DFT results

We ran DFT-PBEsol on GeTe3 (space group P4/mmm) (remark: doubtful) and found that its D(E) averaged from about 0.2 eV below to about 0.2 eV above EF is 0.409 states/eV per atom and its mean Fermi speed is 10.73 10⁵ m/s.

When orthorhombic Ta3Co5 (space group Cmmm, orthorhombic) (-3.6% uniaxial strain parallel to [010]) is calculated with LAK, the D(E) averaged from about 0.2 eV below to about 0.2 eV above EF is 0.782 states/eV per atom.

We ran DFT-PBEsol on AuAgIn2 (space group P3m1) (remark: doubtful: the cell's symmetry or starting geometry may have kept it from a lower structure) and found that its D(E) averaged from about 0.2 eV below to about 0.2 eV above EF is 0.390 states/eV per atom and its mean Fermi speed is 8.067 10⁵ m/s.

When orthorhombic TiNi3 (space group Pmmn, orthorhombic) (pressurized to 5 GPa) is calculated with DFT (LDA) (remark: doubtful: the average over energy may be far from the value at the Fermi level itself, and can even change the other way), the D(E) averaged from about 0.2 eV below to about 0.2 eV above EF is 0.477 states/eV per atom.

When orthorhombic AgCuPdSn (space group Pmmm, orthorhombic) is calculated with r²SCAN+rVV10, the D(E) averaged from about 0.2 eV below to about 0.2 eV above EF is 0.338 states/eV per atom and the mean Fermi speed is 9.526 10⁵ m/s.

We ran SCAN+rVV10 on ZrTaSTe3 (space group P3m1) (-1.5% biaxial strain in the (0001) plane) and found that its D(E) averaged from about 0.2 eV below to about 0.2 eV above EF is 0.601 states/eV per atom and its average in-plane stress (tensile positive) is -1.464 GPa.

When hexagonal Ti2Sn (space group P63/mmc, hexagonal) is calculated with r²SCAN+rVV10, the D(E) averaged from about 0.2 eV below to about 0.2 eV above EF is 0.462 states/eV per atom.

We ran DFT (LDA) on orthorhombic Yb2Co3NiSi4 (space group C222, orthorhombic) and found that its D(E) averaged from about 0.2 eV below to about 0.2 eV above EF is 0.529 states/eV per atom.

We ran DFT-HSE06 on V5CrRu4 (space group P4/mmm) and found that its D(E) averaged from about 0.2 eV below to about 0.2 eV above EF is 0.794 states/eV per atom.

When trigonal Ta2SiSeTe (space group P3m1, trigonal) (+2% [1-100] uniaxial strain, lateral dimensions fixed) is calculated with r²SCAN+D3(BJ), the D(E) averaged from about 0.2 eV below to about 0.2 eV above EF is 0.267 states/eV per atom, the E_strained − E_unstrained is 3.955 meV atom⁻¹ and the uniaxial stress σ (positive in tension) is 2.930 GPa.

When cubic Hf3Fe (space group Pm-3n, cubic) is calculated with AM05 (remark: not the ground state), the D(E) averaged from about 0.2 eV below to about 0.2 eV above EF is 1.452 states/eV per atom, the DOS spin polarization near EF is -13.32 % and the maximum local spin moment is 1.254 μB.

When orthorhombic CoAgInSb (space group Pmn21, orthorhombic) (constrained to the CoNiInSb lattice) is calculated with DFT-r2SCAN, the D(E) averaged from about 0.2 eV below to about 0.2 eV above EF is 0.416 states/eV per atom.

We ran DFT-r2SCAN on trigonal MgLaNi2P2 (space group P-3m1, trigonal) and found that its D(E) averaged from about 0.2 eV below to about 0.2 eV above EF is 0.473 states/eV per atom, its G_Hill is 56.33 GPa, its E_VRH is 145.1 GPa, its single-crystal elastic constant C11 is 238.0 GPa, its single-crystal elastic constant C12 is 75.73 GPa and its single-crystal elastic constant C13 is 90.41 GPa.

We ran HISS on rhombohedral Ni3InSnS2 (space group R-3m, rhombohedral) (biaxial ε∥ = -1.5%, (0001) plane) and found that its D(E) averaged from about 0.2 eV below to about 0.2 eV above EF is 0.266 states/eV per atom, its E_strained − E_unstrained is 3.689 meV atom⁻¹ and its average in-plane stress (tensile positive) is -2.538 GPa.

We ran DFT-PBEsol on orthorhombic Ni3AgCuGa3 (space group Pmm2, orthorhombic) (pressurized to 4 GPa) and found that its D(E) averaged from about 0.2 eV below to about 0.2 eV above EF is 0.475 states/eV per atom.

We ran BLYP on A15 V3Au (space group Pm-3n) (-2% uniaxial strain along [110]) and found that its D(E) averaged from about 0.2 eV below to about 0.2 eV above EF is 1.758 states/eV per atom.